Computed values

According to r2SCAN, hexagonal Ca₂AuAl₃ [#194] has a plasma frequency of 2.76 eV, an rms Fermi velocity ⟨v_F²⟩^(1/2) of 4.66 ×10⁵ m/s, a product of electrical resistivity ρ and carrier mean free path λ of 32.4 ×10⁻¹⁶ Ω m², a minimum plasma frequency of 2.64 eV, a maximum plasma frequency of 2.82 eV and a resistivity × MFP along the best axis of 32.1 ×10⁻¹⁶ Ω m².

According to r2SCAN, orthorhombic Ni₃Pt₂Cu₃ [#47] has a d ln M/d ln V of 1.32 and a hydrostatic bulk modulus of 204 GPa.

At the r2SCAN+rVV10 shifted to the HSE06 gap level, PaSeCl2 [P21/m] shows a principal refractive index at 589 nm (35° from a) of 2.00, an index of refraction at 589 nm along a principal axis tilted 4° from b of 2.15 and a 589 nm refractive index for polarization 37° off the c-axis of 2.16.

At the r2SCAN level, orthorhombic La₂CoIr [#38] shows an Ir 5d orbital occupancy per atom of 8.1 and a centroid of the occupied Ir 5d PDOS (E_F = 0) of -2.49 eV.